DFT results

1. Al16Pd7Zr6 [Fm-3m, no. 225], (110) slab, outermost layer Zr2Pd3Al8, subsurface 2 Al: r2SCAN electron work function 4.30 eV
2. AlCoLa3S7 [P6_3, no. 173], (10-10) slab, outermost layer S, subsurface 2 Co and, on the other side, outermost layer S, subsurface LaS: r2SCAN average surface formation energy 0.77 J m-2, offset of occupied surface levels above the VB edge 0.45 eV, azimuthally averaged mean surface stress (tensile > 0) 0.4 N/m
3. Ba4Hf3O10 [I4/mmm, no. 139], (100) slab, outermost layer Ba4Hf3O10, subsurface Ba4Hf3O10, from the bulk band edges: HSE06 ionization potential (IP) 5.34 eV
4. pyrochlore O7Sc2Si2 [Fd-3m, no. 227], Zr_{Sc} center: r2SCAN with HSE06 band edges 300 K emission peak width (FWHM) for capture of a VBM hole by the 0 charge state 0.60 eV
5. MnP-type RhSb: r2SCAN theoretical bandgap 0.00 eV
6. Ca2MgO3 [P-3m1], (10-11) surface, ending in half a plane of Ca over O and Mg, from the bulk band edges: HSE06 electron affinity (EA) -1.34 eV
7. CoZr2S4 [Cm], (100) surface, ending in Co over Co and 4 S, from the bulk band edges: HSE06 electron affinity (EA) 4.12 eV
8. La2NBr2F [Ibam], F vacancy: r2SCAN with HSE06 band edges 300 K emission peak width (FWHM) for capture of a VBM hole by the 0 charge state 0.48 eV
9. wurtzite GaN [P63mc], F on N's site next to In on Ga's site: r2SCAN ε(2+/0) − Ev 1.77 eV
10. rock salt CTa, dilute Ru solute: r2SCAN (remark: it replaces Ta) solution energy at the solubility limit 2.10 eV, relaxation volume ΔV_rel -1.5 Å³ per solute atom
11. BaCaF7Ga [P2/c, no. 13], (001) slab, outermost layer 3 F, subsurface Ba: r2SCAN mean tensile surface stress (τ11 + τ22)/2 0.8 N/m
12. As3GeInZn [Cm, no. 8], Li_{Zn} center: r2SCAN+rVV10 with HSE06 band edges ε(0/-) − Ev 0.05 eV, Ec − ε(0/-) 0.26 eV
13. BeGe2N4Zn [I-4, no. 82], C_{N} center: DD-RSH-CAM ε(+/0) − Ev 0.26 eV, Ec − ε(+/0) 4.10 eV, ε(0/-) − Ev 1.97 eV, Ec − ε(0/-) 2.39 eV
14. Sr2CoTaO6 [Fm-3m], Co on Ta's site: r2SCAN with HSE06 band edges (remark: further charges may be stable) ZPL position for hole capture by a center of charge -2 2.12 eV, E_rel (h⁺ capture at q = -2) 0.32 eV, mean phonon energy Eph for capture of a hole by the -2 charge state 41 meV, S (Huang–Rhys, lower bound) for h⁺ capture at q = -2 7.8, crossing-point barrier for nonradiative multiphonon hole capture by the center in charge state -2 2.52 eV, peak photon energy emitted if hole capture by the -2 charge state is radiative 1.80 eV
15. Sb2SiZn [I-42d, no. 122], Si_{i} center: r2SCAN+rVV10 with HSE06 band edges ZPL position for hole capture by a center of charge -1 0.74 eV, E_rel (h⁺ capture at q = -1) 0.47 eV
16. wurtz-stannite AgCd2GaS4, Ag and Cd on each other's sites, charge: 0: r2SCAN ΔE for site exchange of a nearby atom pair 0.29 eV
17. InGeO3 [P-31m], O vacancy: r2SCAN with HSE06 band edges number of unpaired electrons per defect of charge +2 0.00, number of unpaired electrons per defect of charge +1 1, number of unpaired electrons per defect of charge 0 0.00
18. LaO9P3 [C222_1, no. 20], (010) slab, outermost layer 2 O, subsurface 2 P, from the bulk band edges: r2SCAN electron affinity (EA) 4.76 eV
19. half-Heusler RhSbTi, (111) slab, outermost layer Sb, subsurface Rh, from the bulk band edges: HSE06 electron affinity (EA) 3.48 eV
20. CuKS3Zr [Cmcm, no. 63], V_{S} center, site 8f at 0 0.38 0.55, in the growth that favours it most: r2SCAN with HSE06 band edges defect formation energy ΔHD,q (q = +2, EF = EV) -0.37 eV, defect formation energy ΔHD,q (q = 0, EF = EV) 1.98 eV
21. EuCdPb [P63mc], dilute Sn solute: r2SCAN (remark: it replaces Pb) solution energy at the solubility limit 0.02 eV, relaxation volume ΔV_rel -4.3 Å³ per solute atom
22. Mo3O12Y2 [P-42_1m, no. 113], V_{O} center, site 8f at 0.04 0.81 0.1: HSE06 (remark: further charges may be stable) ε(2+/+) − Ev 3.24 eV, Ec − ε(2+/+) 1.78 eV, ε(+/0) − Ev 4.04 eV, Ec − ε(+/0) 0.98 eV
23. TiW3 [Fm-3m, no. 225], (100) slab, outermost layer TiW, subsurface 2 W: r2SCAN electron work function 3.83 eV
24. RbH2PO3 [P21/c], O vacancy, site 4e at 0.33 0.13 0.76, in equilibrium with the phases into which the crystal would decompose: r2SCAN with HSE06 band edges (remark: further charges may be stable) midgap formation energy 0.32 eV
25. monoclinic HfO2 [P2_1/c, no. 14], S_{O}–W_{Hf} center: HSE06 (remark: some electrons of S_O–W_Hf(-4) may be the host's own; a level of S_O–W_Hf may be missing; shallow levels aren't counted) minimum stable defect charge q -4 e
26. ordered TiGe0.25Si1.75 [P-1, no. 2], (001) slab, outermost layer 2 Ti, subsurface 2 Si and GeSi: r2SCAN vertical relaxation of surface titanium (negative towards the centre of the slab) -0.22 Å
27. LiTaO3, Cl migration by the interstitial mechanism, rhombohedral, charge +1: HSE06 (remark: this method missed its lab check) barrier to long-range migration in 3D 0.96 eV
28. Mg0.375Zn0.625SiP2 [I-42d], random alloy: HSE06 energy of the lowest conduction band near the k-point (0.1, 0, 1) above the valence-band top 2.23 eV
29. eta-N3Ta2: r2SCAN ΔEf -1.24 eV per atom
30. YbCu [Pnma], (210) surface, ending in Cu over Yb: r2SCAN mean tensile surface stress (τ11 + τ22)/2 0.3 N/m
31. Cu2GeHgS3Se [Cm, no. 8], (110) slab, outermost layer half a layer of Hg, subsurface Se, from the bulk band edges: r2SCAN ionization potential (IP) 4.79 eV
32. O8Ru3Ti [Immm, no. 71], neutral V_{Ru} center, site 4f at 0.26 0.5 0, Ru-rich: r2SCAN E_f 3.57 eV